Calculated properties

Formula & Symmetry & experiment & Functional & Result \\
\hline
MnPd2H & I-4m2 & - & r²SCAN & crystal density 9.23 g cm⁻³; E_coh per atom 3.76 eV atom⁻¹; Fermi-level density of states 0.18 per eV per atom \\
LiIn3P2S2 & P-4m2 & - & r2SCAN+rVV10 & crystal density 4.14 g cm⁻³; energy relative to competing phases 11 meV/atom; E_coh per atom 3.58 eV atom⁻¹ \\
CuNi2InS4 & I-42m & - & PBEsol & crystal density 4.95 g cm⁻³; Fermi-level density of states 0.64 per eV per atom \\
Ba3Au & Immm & - & r²SCAN & crystal density 4.61 g cm⁻³; E_coh per atom 2.81 eV atom⁻¹; Fermi-level density of states 0.912 per eV per atom \\
NaNbO3 & R3m & NaNbO3 (orthorhombic, Pbcm): density 4.55 g/cm³ & r2SCAN+rVV10 & crystal density 4.40 g cm⁻³; energy relative to competing phases 28 meV/atom; E_coh per atom 6.04 eV atom⁻¹ \\
TaO2(ClO2) & P21 & - & PBEsol & crystal density 5.31 g cm⁻³ \\
Sr3OI3Br & P-1 & - & r2SCAN+rVV10 & crystal density 4.71 g cm⁻³; E_coh per atom 4.14 eV atom⁻¹ \\
ThNiSi2 & Cmcm & - & r²SCAN & crystal density 8.32 g cm⁻³; energy relative to competing phases -46 meV/atom; E_coh per atom 5.85 eV atom⁻¹; Fermi-level density of states 0.38 per eV per atom \\
Mg2FeH6 & Fm-3m & density 2.76 g/cm³ & r²SCAN & crystal density 2.85 g cm⁻³; energy relative to competing phases -132 meV/atom; E_coh per atom 2.78 eV atom⁻¹ \\
Li5Rh2 & P4/mbm & - & r2SCAN+rVV10 & crystal density 3.87 g cm⁻³; E_coh per atom 2.89 eV atom⁻¹; Fermi-level density of states 0.207 per eV per atom \\
Li6AlSi2 & P-6m2 & - & r²SCAN & crystal density 1.54 g cm⁻³; energy relative to competing phases 69 meV/atom; E_coh per atom 2.69 eV atom⁻¹; Fermi-level density of states 0.27 per eV per atom \\
LuZrTc4 & F-43m & - & r²SCAN & crystal density 10.52 g cm⁻³; energy relative to competing phases 29 meV/atom; E_coh per atom 6.13 eV atom⁻¹; Fermi-level density of states 1.14 per eV per atom \\
Sr5Mg6Hg4P10 & C2/m & - & r²SCAN & crystal density 4.79 g cm⁻³; energy relative to competing phases 32 meV/atom; E_coh per atom 3.09 eV atom⁻¹ \\
Sr2Ni5Ge3 & R-3m & - & r2SCAN+rVV10 & crystal density 6.58 g cm⁻³; energy relative to competing phases 6 meV/atom; E_coh per atom 4.50 eV atom⁻¹; Fermi-level density of states 0.51 per eV per atom \\
BaMg2N2 & P-3m1 & - & r²SCAN & crystal density 4.52 g cm⁻³; energy relative to competing phases 71 meV/atom; E_coh per atom 3.75 eV atom⁻¹ \\
La2BC2 & I4/mmm & - & PBE & crystal density 5.98 g cm⁻³; energy relative to competing phases 2 meV/atom; E_coh per atom 6.38 eV atom⁻¹; Fermi-level density of states 0.30 per eV per atom \\